DFT results

formula, symmetry, system, functional, remark, net magnetization [μ_B/atom]
TiMn2O6, P-31m, -, LDA, not the ground state, 0.67
MnZn4Ga8, "Immm, no. 71", -, PBEsol, -, 0.14
MnTiVS4, "Cm, no. 8", "(010) surface, 8.1 Å film", PBEsol, doubtful, 0.39
Y3Fe2B2N3, "I4/mmm, no. 139", "(100) surface, 3.4 Å film", r²SCAN, -, 0.42
ZrScCo4Al2, P4/mmm, -, HSE06, -, 0.58
Ni3Sn-type Ni3In, -, -, BEEF-vdW, -, 0.12
Ti2SnN, -, "slab model of the (11-20) surface, about 8 Å thick (on the ordered crystal's own axes), with Si for the outermost Sn", HSE06, -, 0.13
CrCo3, "I4/mmm, no. 139", -, PBEsol, doubtful, 0.39
CrPd3, Pm-3m, -, HSE06, -, 0.81
Ni8Te, "I4/mmm, no. 139", "(001) surface, 7.2 Å film", PBEsol, -, 0.37
Rh8Co, "I4/mmm, no. 139", -, LDA, not the ground state, 0.09
PtNi3, "R-3m, no. 166", "(10-10) surface, 5.3 Å film", HSE06, -, 0.88
FeCu8, I4/mmm, -, optB88-vdW, not the ground state, 0.31
TiCr3Te8, "R-3m, no. 166", "2D slab, 2 layers", TM, -, 0.65
HfMnIr2, "Fm-3m, no. 225", "(110) surface, 8.9 Å film", v2-sregTM, -, 1.08
BaReF6, "R-3m, no. 166", "(11-20) surface, 7.5 Å film", HSE06, -, 0.38
CoPt2Pd, P4/mmm, -, HSE06, -, 0.79
TmAuSn, F-43m, -, LDA (VWN), -, 0.49
Fe8Pt, "I4/mmm, no. 139", "(100) surface, 12.8 Å film", HISS, -, 2.67
BaIrSbO6, P312, -, BLYP, -, 0.22
PrCrO4, "I41/amd, no. 141", "(100) surface, 7.2 Å film", r²SCAN, -, 0.50
Ag2CoAlS4, "C2, no. 5", -, HSE06, -, 0.25
Mn2ZnC, "R-3m, no. 166", "(11-20) surface, 7.0 Å film", HISS, -, 1.57
Mn4VFeAl2, "P4/mmm, no. 123", -, LDA, -, 0.61